Computed values

We ran DFT (r2SCAN) on monoclinic NiNb2As [P2_1/m] and found that its elastic constant C11 is 330 GPa, its elastic constant C12 is 152 GPa, its elastic constant C13 is 149 GPa, its elastic constant C22 is 338 GPa, its elastic constant C23 is 150 GPa and its elastic constant C33 is 291 GPa.
When triclinic CrN4H10S2O8 [P-1] is calculated with r²SCAN+rVV10, the elastic constant C11 is 88.9 GPa, the elastic constant C12 is 44.0 GPa, the elastic constant C13 is 24.3 GPa, the elastic constant C22 is 64.0 GPa, the elastic constant C23 is 28.2 GPa and the elastic constant C33 is 81.4 GPa.
We ran DFT (r2SCAN) on orthorhombic Al4PtIrBa2 [Amm2] and found that its elastic constant C44 is 13.8 GPa, its elastic constant C55 is 23.4 GPa and its elastic constant C66 is 60.0 GPa.
We ran r²SCAN+U on FeAl4O7 [Cmcm] (remark: elastically unstable) and found that its elastic constant C44 is 55.3 GPa, its elastic constant C55 is -6.5 GPa and its elastic constant C66 is 48.2 GPa.
We ran r²SCAN+rVV10 on orthorhombic HfLa3As4 [Cmmm] and found that its elastic constant C11 is 148 GPa, its elastic constant C12 is 28.5 GPa, its elastic constant C13 is 78.6 GPa, its elastic constant C22 is 202 GPa, its elastic constant C23 is 25.4 GPa and its elastic constant C33 is 147 GPa.
We ran DFT (r2SCAN) on hexagonal NbNaSe2 [P6_3/mmc] and found that its elastic constant C11 is 140 GPa, its elastic constant C12 is 42.4 GPa, its elastic constant C13 is 33.8 GPa, its elastic constant C33 is 119 GPa and its elastic constant C44 is 39.4 GPa.
We ran DFT (r2SCAN) on tetragonal CuNiZr [I4mm] and found that its elastic constant C11 is 192 GPa, its elastic constant C12 is 134 GPa, its elastic constant C13 is 110 GPa, its elastic constant C33 is 264 GPa, its elastic constant C44 is 46.3 GPa and its elastic constant C66 is 101 GPa.
When orthorhombic Pt2Sr2Ge [Fdd2] is calculated with DFT (r2SCAN), the elastic constant C44 is 23.9 GPa, the elastic constant C55 is 34.1 GPa and the elastic constant C66 is 32.2 GPa.
When monoclinic Mn4Sr7O12 [P2_1/c] is calculated with r²SCAN+U, the elastic constant C11 is 181 GPa, the elastic constant C12 is 55.0 GPa, the elastic constant C13 is 60.7 GPa, the elastic constant C22 is 144 GPa, the elastic constant C23 is 47.9 GPa and the elastic constant C33 is 153 GPa.
When hexagonal PbSe [P6_3mc] is calculated with r²SCAN+rVV10, the elastic constant C11 is 61.9 GPa, the elastic constant C12 is 30.8 GPa, the elastic constant C13 is 23.4 GPa, the elastic constant C33 is 45.5 GPa and the elastic constant C44 is 30.4 GPa.
When Mn2VO3(PO4) [Cm] is calculated with r²SCAN+U, the elastic constant C44 is 66.4 GPa, the elastic constant C55 is 50.1 GPa, the elastic constant C66 is 35.8 GPa, the elastic constant C15 is 13.1 GPa, the elastic constant C25 is 17.4 GPa and the elastic constant C35 is 6.4 GPa.
When LiMo6Cl13 [P-1] is calculated with r²SCAN+U, the elastic constant C45 is -5.1 GPa, the elastic constant C46 is -0.1 GPa and the elastic constant C56 is 0.5 GPa.
We ran r²SCAN+rVV10 on monoclinic InCs6As3 [P2_1/m] and found that its elastic constant C11 is 30.4 GPa, its elastic constant C12 is 10.0 GPa, its elastic constant C13 is 9.8 GPa, its elastic constant C22 is 33.1 GPa, its elastic constant C23 is 11.8 GPa and its elastic constant C33 is 31.2 GPa.
When Ti5MoMn6 [Immm] is calculated with DFT (r2SCAN), the elastic constant C44 is 42.2 GPa, the elastic constant C55 is 99.2 GPa and the elastic constant C66 is 42.2 GPa.
When orthorhombic Hf2N [Pnnm] is calculated with DFT (r2SCAN), the elastic constant C11 is 314 GPa, the elastic constant C12 is 173 GPa, the elastic constant C13 is 78.6 GPa, the elastic constant C22 is 301 GPa, the elastic constant C23 is 135 GPa and the elastic constant C33 is 411 GPa.
We ran DFT (r2SCAN) on orthorhombic CrWP2 [Pmc2_1] and found that its elastic constant C11 is 239 GPa, its elastic constant C12 is 92.0 GPa, its elastic constant C13 is 68.7 GPa, its elastic constant C22 is 343 GPa, its elastic constant C23 is 90.7 GPa and its elastic constant C33 is 274 GPa.
We ran r²SCAN+U on orthorhombic MoSr2O4 [Pbca] and found that its elastic constant C44 is 54.2 GPa, its elastic constant C55 is 98.3 GPa and its elastic constant C66 is 56.3 GPa.
When orthorhombic MnY2S4 [Cmc2_1] is calculated with DFT (r2SCAN), the elastic constant C44 is 39.9 GPa, the elastic constant C55 is 23.5 GPa and the elastic constant C66 is 37.8 GPa.
When cubic SnAuPdSc [F-43m] is calculated with DFT (r2SCAN) (remark: elastically unstable), the elastic constant C11 is 123 GPa, the elastic constant C12 is 126 GPa and the elastic constant C44 is 53.8 GPa.
When rhombohedral SmRbSe2 [R-3m] is calculated with r²SCAN+rVV10, the elastic constant C11 is 77.8 GPa, the elastic constant C12 is 21.1 GPa, the elastic constant C13 is 24.2 GPa, the elastic constant C33 is 66.9 GPa, the elastic constant C44 is 26.5 GPa and the elastic constant C14 is 10.7 GPa.
We ran DFT (r2SCAN) on tetragonal Ga3Co4Sc [P4/mmm] and found that its elastic constant C11 is 285 GPa, its elastic constant C12 is 47.6 GPa, its elastic constant C13 is 101 GPa, its elastic constant C33 is 274 GPa, its elastic constant C44 is 103 GPa and its elastic constant C66 is 61.2 GPa.
When tetragonal La4CaN4 [I4/m] is calculated with DFT (r2SCAN), the elastic constant C11 is 135 GPa, the elastic constant C12 is 41.4 GPa, the elastic constant C13 is 57.4 GPa, the elastic constant C33 is 158 GPa, the elastic constant C44 is 51.5 GPa and the elastic constant C66 is 54.3 GPa.
When C6H12MgO14P2 [P-1] is calculated with r²SCAN+rVV10, the elastic constant C24 is -4.2 GPa, the elastic constant C25 is -1.8 GPa, the elastic constant C26 is 2.9 GPa, the elastic constant C34 is -1.4 GPa, the elastic constant C35 is -15.9 GPa and the elastic constant C36 is -3.5 GPa.
We ran DFT (r2SCAN) on monoclinic Al2BaGe2O8 [C2/c] and found that its elastic constant C46 is -1.5 GPa.
We ran DFT (r2SCAN) on YRuPtGe2 [I-4m2] and found that its elastic constant C11 is 244 GPa, its elastic constant C12 is 118 GPa, its elastic constant C13 is 97.8 GPa, its elastic constant C33 is 243 GPa, its elastic constant C44 is 71.2 GPa and its elastic constant C66 is 106 GPa.
When orthorhombic Au2BaAs4 [Fddd] is calculated with r²SCAN+rVV10, the elastic constant C11 is 91.2 GPa, the elastic constant C12 is 60.2 GPa, the elastic constant C13 is 35.1 GPa, the elastic constant C22 is 64.6 GPa, the elastic constant C23 is 19.1 GPa and the elastic constant C33 is 62.4 GPa.
We ran DFT (r2SCAN) on Hf2NbZn6 [P6/mmm] and found that its elastic constant C11 is 244 GPa, its elastic constant C12 is 64.2 GPa, its elastic constant C13 is 90.0 GPa, its elastic constant C33 is 195 GPa and its elastic constant C44 is 93.6 GPa.
We ran r²SCAN+rVV10 on orthorhombic NiTaTe5 [Cmcm] and found that its elastic constant C11 is 114 GPa, its elastic constant C12 is 9.6 GPa, its elastic constant C13 is 27.8 GPa, its elastic constant C22 is 37.7 GPa, its elastic constant C23 is 18.9 GPa and its elastic constant C33 is 130 GPa.
When InV2O6 [P-1] is calculated with r²SCAN+U, the elastic constant C11 is 224 GPa, the elastic constant C12 is 92.2 GPa, the elastic constant C13 is 116 GPa, the elastic constant C22 is 194 GPa, the elastic constant C23 is 99.5 GPa and the elastic constant C33 is 291 GPa.
When orthorhombic Bi3KO4Br2 [Amm2] is calculated with DFT (r2SCAN), the elastic constant C44 is 17.3 GPa, the elastic constant C55 is 17.0 GPa and the elastic constant C66 is 19.8 GPa.
We ran r²SCAN+rVV10 on monoclinic Ba7B4Se13 [C2/c] and found that its elastic constant C46 is -0.5 GPa.
When BaSn2VF8 [P-1] is calculated with r²SCAN+U, the elastic constant C24 is 9.3 GPa, the elastic constant C25 is 0.2 GPa, the elastic constant C26 is -15.2 GPa, the elastic constant C34 is 0.9 GPa, the elastic constant C35 is -2.4 GPa and the elastic constant C36 is -11.5 GPa.